First-principles data

r2SCAN on HSE06 geometries run on alpha-quartz silica (P3₂21), complex formed by substitutional carbon on the oxygen site and the copper interstitial, charge +2, spin 1/2, about C1 symmetry, nucleus: O with 2 Si at 1.69 to 1.70 Å and 1 Cu at 1.89 Å, 3.24 Å from the atom with the most spin (remark: may be spin-contaminated; in a test radical the isotropic part was over 25% off the all-electron value) finished: Fermi contact hyperfine coupling a_iso of ¹⁷O = 7.10 MHz, anisotropic ¹⁷O hyperfine coupling constant b (A∥ = a + 2b) = 2.44 MHz
PBEsol on r2SCAN geometries run on reconstructed β-Ga₂O₃(010) surface, free of adsorbates, recoil ejection of O from the surface, kick along the outward normal to the O atom, which has 3 O-Ga bonds to the surface and lies 1.53 Å below the highest atom, 1.37 nm² cell at 0 K (remark: not checked against measurements) finished: neutral O removal energy at frozen geometry = 7.25 eV
B3LYP-D4/C-PCM run on aqueous oxidation of the Si-Si bond of SiH(OH)-SiH2 in the ring SiH(OH)(SiH2)3 (a cluster model of amorphous silicon) by HO2⁻, 3 further explicit waters, etchant at 1 mol/L, multistep oxidation (remark: this method missed its lab check) finished: ΔG at 25 °C from the lower to the upper of the two points defining the ωB97M-V barrier = 36.5 kJ mol⁻¹
HISS run on N_O near the SiO₂/GaN heterointerface on the polar faces, 6.0 Å into the amorphous SiO2 from interface 2, the N face, (000-1), of GaN against SiO2, at a site bonded to 2 Si, Fermi level at the VBM of GaN, against N2 molecules and O2 molecules (remark: one site in one model; includes a wider rearrangement of the stack; not converged with the cell's size; not checked against measurements) finished: E^f (q = +3) = 1.16 eV, E^f (q = +2) = 2.22 eV